DFT results

| Formula | Symmetry | Case | Theory | Remark | Result |
|---|---|---|---|---|---|
| cubic perovskite KTaO3 | - | relaxed from P4mm | DFT (LDA) | doubtful | frequency of the lowest Γ-point optical mode (negative values denote imaginary frequencies) 114.2 1/cm |
| CaTe | #194 | - | DFT-PBEsol | - | frequency of the highest optical mode at Γ in the computed cell 179.3 1/cm |
| Ag3BiSe4 | #12 | - | DFT-HSE06 | - | DOS near EF (about ±0.2 eV) 0.272 states/eV per atom |
| Ti6InGaN2 | Fm-3m | - | DFT-r2SCAN | - | crystal density 5.854 g/cm^3; mean NN distance 2.241 Å; cell parameter a 8.277 Å; average nearest-neighbor distance around In (CN = 12) 2.926 Å; average nearest-neighbor distance around Ga (CN = 12) 2.926 Å |
| Ag2AsPN4 | #82 | - | DFT-r2SCAN | - | effective mass of electrons 0.30 m_0 |
| CuAl | #221 | - | DFT-HSE06 | - | DOS near EF (about ±0.2 eV) 0.297 states/eV per atom; average Fermi velocity 8.970 10⁵ m/s |
| YHfNO2 | #24 | - | WC | doubtful: it includes the strain energy of another functional's geometry | formation energy from the elements -3.08 eV/atom |
| Mg3CdSTe3 | #160 | - | DFT-r2SCAN | - | low-frequency dielectric constant 8.0 |
| AsNO | #9 | - | PBE0 | - | V/N 15.1 Å^3/atom |
| Hf3SeS2 | #63 | - | DFT-HSE06 | - | calculated band gap 0.00 eV |
| HfPdGe | #216 | - | DFT-PBEsol | - | single-crystal elastic constant C44 78.75 GPa; Hill-averaged Poisson ratio 0.324; polycrystalline longitudinal sound velocity 4.651 km s⁻¹; isotropic aggregate VS 2.373 km s⁻¹; θD from the mean sound velocity 298.4 K |
| Sn2Pb2S2TeSe | #6 | uniaxially strained by +1.2% along [100] | rVV10 | - | ΔE vs. the undeformed cell 0.288 meV per atom; σ (uniaxial, tension positive) 0.248 GPa |
| BaV2F6 | #162 | - | DFT-HSE06 | not the ground state | V/N 16.4 Å^3/atom |
| Ga4Al2AsP5 | Cm | - | DFT-r2SCAN | - | formation energy from the elements -0.57 eV/atom |
| K2CdCl2Br2 | #139 | - | WC | - | bulk modulus B0 20 GPa |
| Sc2Ti2SiGe | #74 | - | vdW-DF3-opt2 | - | formation energy from the elements -0.74 eV/atom |